Calculated properties

Compound	Symmetry	Case	Theory	Remark	Ionization potential [eV]	measured
B1 baria	-	(001) facet, 5.5 Å thick	GGA-PBEsol	-	3.02	BaO (Fm-3m): ionisation energy = 5 eV (photoemission threshold)
InAlAsSb	R3m	(11-20) facet, 8.6 Å thick	GGA-PBEsol	-	4.95	-
HfOTe	P3m1	(11-20) facet, 8.8 Å thick	GGA-PBEsol	-	5.55	-
cubic gallium monoarsenide	-	(110) facet, 8.0 Å thick	HSE06@PBE	-	5.32	ionisation energy = 5.5 eV (zinc blende, single crystal, (110) face, cleaved in UHV)
tetragonal germanium(IV) oxide	-	(110) facet, 6.3 Å thick	PBEsol+D3(BJ)	-	8.01	-
In₃Ga₃Se₄Te₂	-	free-standing 2D crystal	r²SCAN+rVV10	doubtful	5.77	-
rubidium bromide	-	slab cut parallel to the (001) plane, ~10 Å thick	vdW-DF-C09	-	5.53	-
Al₄BSb₅	Imm2	(100) facet, 8.4 Å thick	HSE	-	5.26	-
MgLiBi	F-43m	(110) surface, 9.2 Å film	GGA-PBEsol	doubtful: the cells may differ in a second way, such as a distortion that only some of them made, so their differences needn't come from the stated change	4.12	-
Sb2Se2Te	R3m	sheet, 3 layers	r²SCAN+D3(BJ)	doubtful	5.48	-
Mo₃Se₅Te	Cm	free-standing 2D crystal, 2-layer slab	r²SCAN+D3(BJ)	doubtful	4.92	-
magnesium orthostannate	Pbam	(010) facet, 14.7 Å thick	LAK	-	7.17	-
SnSSe	P3m1	sheet, 4 layers	PBE+D3(BJ)	doubtful	6.22	-
chalcopyrite magnesium silicon arsenide	-	(110) facet, 10.5 Å thick	HSEsol	-	5.68	-
Ga₅AlP₆	Cm	(010) facet, 11.5 Å thick	GGA-PBEsol	-	5.39	-
GeSiO₄	Cmmm	(010) facet, 12.3 Å thick	WC	-	7.79	-